According to LAK, Li3Cl2I (100) [I4/mmm, #139] (5.8 Å film) (remark: doubtful: it includes the strain energy of another functional's geometry) has a γ_surf of 0.29 J/m^2.
At the GGA-PBE level, the (010) surface of C2GeSi5 [Cm] (14.2 Å film) shows an electron work function of 4.50 eV.
At the r²SCAN level, AlNaSTe [Pmm2, #25] shows a theoretical maximum gap around the Fermi energy of 0.659 eV and a theoretical energy separation between the highest filled and lowest empty states of 0.659 eV.
According to PBE+D3(BJ), a sheet of NbSSe [P-3m1] (1 layer) has a cleaving energy of 0.54 J/m^2.
At the GGA-PBE level, a film with its surfaces parallel to the (111) planes of PdNi3 (about 8 Å thick, with Au for the outermost Ni) shows a theoretical VBM–CBM gap of 0.00 eV.
According to LDA, diamond cubic Si (110) (3.8 Å film, hydrogen-capped) has a theoretical VBM–CBM gap of 2.06 eV. When Si (Fd-3m) is measured, the band gap is 1.14 eV (undoped).
At the LDA level, FeCo (100) [Cmmm, #65] (7.0 Å film) (remark: doubtful: it includes the strain energy of another functional's geometry) shows a γ_surf of 3.22 J/m^2.
At the MACE-MPA-0 (machine-learned potential) level, LuLaO3 (010) [P2_1/m, #11] (7.5 Å film) shows a γ_surf of 1.02 J/m^2.
According to LAK, the (100) surface of ZrO2 [P42/nmc] (5.4 Å film) has a VBM depth below vacuum of 5.02 eV.
At the GGA-PBEsol level, a film with its surfaces parallel to the (110) planes of AlAs (about 12 Å thick) shows a VBM depth below vacuum of 5.20 eV.
At the GGA-PBE level, PdNi (11-20) [R-3m, #166] (6.7 Å film) shows an average distance from each atom to its closest neighbor of 2.518 Å, a slab thickness between the outermost nuclei of 5.420 Å and a smallest interatomic separation of 2.404 Å.
According to GGA-PBEsol, carbon incorporated on the germanium sublattice (C_Ge) (site 3 of 3) in ordered Ge0.1875Si0.8125 [R3m, #160] (1 in 6) has a theoretical energy separation between the highest filled and lowest empty states of 0.072 eV.
According to LDA, IrTiSi2 [Pmc2_1, #26] has a DOS near EF (about ±0.2 eV) of 0.616 states/eV per atom.
At the GGA-PBEsol level, a neutral tin self-interstitial (Sn_i) in ordered Si0.5Ge0.25Sn0.25 [P-4m2, #115] (under +2% of biaxial strain in the (001) plane, 32-atom cell) shows a max. displacement of host atoms of 2.544 Å.
According to HSE06, the (010) surface of SnGeN2 [Ima2] (11.7 Å film) has a CBM depth below vacuum of 3.56 eV.
At the GGA-PBE level, MoTiC (11-20) [P3m1, #156] (7.5 Å film) shows a γ_surf of 2.97 J/m^2.